Computed values

F at the Σ5 (310)[001] symmetric tilt grain boundary in fcc Al, one solute atom per 1.01 nm² | DFT-r2SCAN (remark: not checked against measurements) | free-surface segregation energy from its most stable form, off the lattice sites beside an empty Al site, in bulk Al (negative if bound) (solute left where the cleavage finds it): -1.88 eV